DFT results

2H delafossite CuAlO2, cobalt-for-copper substitution, site fraction 1/8 by HSE06 → substitutional energy -0.02 eV
orthorhombic Sr3Sn2O7 (Cmcm), tellurium-for-tin substitution, site fraction 1/4 by HSE06 (remark: doubtful: it includes the strain energy of another functional's geometry) → substitutional energy 3.32 eV
MgHfCu4 (F-43m), Pd substituting for Cu, 1 in 16 by MS-B86bl (remark: doubtful: it includes the strain energy of another functional's geometry) → substitutional energy -0.80 eV
monoclinic Ag2ZnSiS4 (Pc), selenium-for-sulfur substitution (site 2 of 4), site fraction 1/16 by PBEsol → substitutional energy 0.37 eV
trigonal Hf2PtS6 (P-3m1), arsenic-for-sulfur substitution (site 3 of 3), site fraction 1/24 by rVV10 → substitutional energy 2.83 eV
Sc4Rh2PdZn (R-3m), Ti substituting for Sc (next to 1 Pd, 4 Rh and 3 Zn), 1 in 16 by r2SCAN+SOC (remark: doubtful: it includes the strain energy of another functional's geometry) → substitutional energy 0.62 eV
monoclinic Ba2AgIn2 (C2/m), thallium-for-indium substitution (3-fold site), site fraction 1/12 by HSE06 → substitutional energy 0.17 eV
rhombohedral Ca3Ir2Ga (R-3c), silicon-for-gallium substitution, site fraction 1/4 by rev-vdW-DF2 (remark: doubtful: it includes the strain energy of another functional's geometry) → substitutional energy -0.51 eV